Simulation summary

r2SCAN predicts that He migration by the interstitial mechanism in IrO2 in P42/mnm (at the highest saddle for diffusion in three dimensions, He next to 4 O and 3 Ir) has a shortest He-O interatomic distance of 1.81 Å, a shortest He-Ir interatomic distance of 2.00 Å, a distance from He to the nearest ideal O lattice site of 1.73 Å and a He jump distance of 3.19 Å.